First-principles data

Formula, Symmetry, Case, Method, Result, experiment
monoclinic gallium scandium aluminum nitride (Ga₄ScAlN₆), "Cm, No. 8", "sulfur dopant on a nitrogen site (site 2 of 6), 1 in every 18 substituted", DFT-PBE, computed largest gap near EF 1.897 eV; computed gap between the highest occupied and lowest unoccupied levels 0.000 eV, -
ScGaN2, R-3m, "neutral O interstitial, 28-atom cell", DFT-PBE, computed largest gap near EF 1.733 eV; computed gap between the highest occupied and lowest unoccupied levels 1.733 eV, -
orthorhombic BN, "Fmm2, No. 42", at a (010) biaxial strain of +0.75%, B3LYP, computed largest gap near EF 5.071 eV; computed gap between the highest occupied and lowest unoccupied levels 5.071 eV, "unstrained BN (h-BN, P63/mmc): band gap = 5.9 eV (approximate)"
ordered W₀.₅Mo₀.₅S₂, -, "bismuth dopant on a molybdenum site in a sheet, Bi doping level: 25%", DFT-PBEsol, computed largest gap near EF 0.527 eV; computed gap between the highest occupied and lowest unoccupied levels 0.000 eV, -
rhombohedral ordered Mg₀.₅Cd₀.₅Te, "R3m, No. 160", "gold dopant on a magnesium site, +0.75% biaxial strain in the (0001) plane (cubic {111}), 1 in 7 substituted", DFT-PBE, computed largest gap near EF 0.995 eV; computed gap between the highest occupied and lowest unoccupied levels 0.000 eV, -
La5YO9, Cm, "neutral O vacancy (site 9 of 9), 30-atom cell", HSE06@PBE, computed largest gap near EF 3.970 eV; computed gap between the highest occupied and lowest unoccupied levels 1.331 eV, -
In2GaAl3N6, Cm, "C substituting for N (next to 3 Al and 1 In), 1 in 18", DFT-PBEsol, computed largest gap near EF 1.266 eV, -
trigonal KAlGeO₄, "P31c, No. 159", "silicon dopant on an aluminum site, Si doping level: 25%", r2SCAN0, computed largest gap near EF 2.839 eV; computed gap between the highest occupied and lowest unoccupied levels 2.356 eV; total spin magnetic moment of the cell 0.999 μB; largest local spin magnetic moment μ_spin 0.274 μB, -